First-principles data

According to PBEsol, orthorhombic RhCo3Pt2 [Pmm2, orthorhombic] has a formation energy from the elements of 0.01 eV per atom. According to HSE06, monoclinic Ni3Mn7 [C2/m, monoclinic] (remark: not the ground state; doubtful: it includes the strain energy of another functional's geometry) has a formation energy from the elements of 0.72 eV per atom. At the PBEsol level, tetragonal PdFeAs [P4/nmm, tetragonal] shows a formation energy from the elements of -0.28 eV per atom. According to r2SCAN+D3(BJ), C8H6ClN [P-1] has a formation energy from the elements of -0.05 eV per atom. According to PBEsol, Ca2Ir4LiSi3 [P-4m2] has a formation energy from the elements of -0.78 eV per atom. At the vdW-DF-C09 level, TaS3 [Cmcm] (remark: doubtful: it includes the strain energy of another functional's geometry) shows a formation energy from the elements of -1.21 eV per atom. According to PET-OMat-S (machine-learned potential), hexagonal Ga6In2Y [P6/mmm, hexagonal] has a formation energy from the elements of -0.12 eV per atom. At the LDA level, monoclinic Sc4PSeS2 [P2/m, monoclinic] (remark: doubtful: it includes the strain energy of another functional's geometry) shows a formation energy from the elements of -2.01 eV per atom. At the SevenNet-l3i5 (machine-learned potential) level, orthorhombic NpNa3O4 [Fmmm, orthorhombic] shows a formation energy from the elements of -2.28 eV per atom. According to LDA, Sb2Te3 [R-3c] (remark: doubtful: it includes the strain energy of another functional's geometry) has a formation energy from the elements of 0.04 eV per atom. As measured, Sb2Te3 (R-3m) has a formation enthalpy of -56.49 kJ/mol (273 K, metal solution calorimetry). At the r2SCAN level, orthorhombic VTi2HfO8 [C222, orthorhombic] shows a formation energy from the elements of -3.28 eV per atom. According to r2SCAN, trigonal Co2MgCaSi2 [P-3m1, trigonal] has a formation energy from the elements of -0.38 eV per atom. According to HSE06, monoclinic NiLiI4 [P2/m, monoclinic] (remark: doubtful: it includes the strain energy of another functional's geometry) has a formation energy from the elements of -0.68 eV per atom. At the LDA level, trigonal Ge3Cl4Br2 [P-3m1, trigonal] (remark: doubtful: it includes the strain energy of another functional's geometry) shows a formation energy from the elements of -0.91 eV per atom. According to OFR2, trigonal Ga2Zn2MgSr [P-3m1, trigonal] (remark: doubtful: it includes the strain energy of another functional's geometry) has a formation energy from the elements of -0.32 eV per atom. According to HSE06, trigonal Bi2ZrTi3P2 [P3m1, trigonal] has a formation energy from the elements of -0.92 eV per atom. According to PBEsol, orthorhombic AgNaO2 [Pmmm, orthorhombic] has a formation energy from the elements of -0.70 eV per atom. At the HSE06 level, rhombohedral MoSc2S [R-3m, rhombohedral] shows a formation energy from the elements of -0.70 eV per atom. At the optB86b-vdW level, orthorhombic Pd6Ti2HfMg3 [Cmmm, orthorhombic] (remark: doubtful: it includes the strain energy of another functional's geometry) shows a formation energy from the elements of -0.64 eV per atom. According to SevenNet-l3i5 (machine-learned potential), rhombohedral AlSc5YN7 [R3m, rhombohedral] has a formation energy from the elements of -1.75 eV per atom. At the r2SCAN level, tetragonal Bi2In4SeS [I-4m2, tetragonal] shows a formation energy from the elements of -0.29 eV per atom. At the PBEsol level, monoclinic AuV [P21/m, monoclinic] shows a formation energy from the elements of -0.02 eV per atom. According to SevenNet-l3i5 (machine-learned potential), rhombohedral TiMnCl6 [R-3, rhombohedral] has a formation energy from the elements of -1.33 eV per atom. At the PBEsol level, tetragonal Ga2Co4FeMn [P4/mmm, tetragonal] shows a formation energy from the elements of -0.25 eV per atom. According to r2SCAN+D3(BJ), monoclinic ZrMo3S7Te [Pm, monoclinic] has a formation energy from the elements of -1.03 eV per atom. At the PET-OMat-S (machine-learned potential) level, UFe2Ge2 [I4/mmm] shows a formation energy from the elements of -0.24 eV per atom. According to LDA, La3Ag2NiSn3 [P-62m] has a formation energy from the elements of -0.59 eV per atom. At the PET-MAD-S 1.6 (machine-learned potential) level, hexagonal ZrHfAsP [P-6m2, hexagonal] shows a formation energy from the elements of -1.43 eV per atom. At the PET-OMat-S (machine-learned potential) level, La4InTe2S [I4/mmm] shows a formation energy from the elements of -1.40 eV per atom. According to rev-vdW-DF2, monoclinic ReSTe [Cm, monoclinic] (remark: doubtful: it includes the strain energy of another functional's geometry) has a formation energy from the elements of -0.18 eV per atom. At the PET-OMat-S (machine-learned potential) level, L12 Ni3Co shows a formation energy from the elements of 0.01 eV per atom. According to PET-OMAD-S (machine-learned potential), monoclinic Ti2Ta2S6TeSe [Cm, monoclinic] has a formation energy from the elements of -1.13 eV per atom.